Simulation summary

Q: What does r2SCAN meta-GGA give for N on O's site with added F near the interface of amorphous SiO2 on amorphous InGaZnO4 (model 2) (3.5 angstroms inside the InGaZnO4 (amorphous) from interface 1) (remark: one site in one model; one charge is only metastable; the glass itself may hold the carrier; includes a wider rearrangement of the stack; an unsure charge correction; the same calculation in HSE06 missed its lab check)?
A: The Fermi level above the amorphous InGaZnO4 VBM at which charge states +6 and +4 have equal formation energy is -0.23 eV and the Fermi level above the amorphous InGaZnO4 VBM at which charge states +4 and +3 have equal formation energy is 1.83 eV.

Q: What does TASK give for oxygen vacancy with incorporated nitrogen near the interface between amorphous Al2O3 and the amorphous InGaZnO4 beneath it (5.1 angstroms inside the Al2O3 (amorphous) from interface 2) (remark: one site in one model; a metastable level in HSE06; the defect moves or rebonds away from this site; a nearby site is lower; a lower state of another sort isn't counted; includes a wider rearrangement of the stack; an unsure charge correction; the same calculation in HSE06 missed its lab check)?
A: The Fermi level above the amorphous InGaZnO4 VBM at which charge states +4 and +3 have equal formation energy is 2.32 eV.

Q: What does HSE06 hybrid DFT give for Mg_Ga + H near the interface of amorphous HfO2 on amorphous InGaZnO4 (3.1 angstroms inside the InGaZnO4 (amorphous) from interface 1) (remark: one site in one model; a metastable level; the glass itself may hold the carrier; this method missed its lab check)?
A: The Fermi level above the amorphous InGaZnO4 VBM at which charge states +1 and 0 have equal formation energy is 0.17 eV.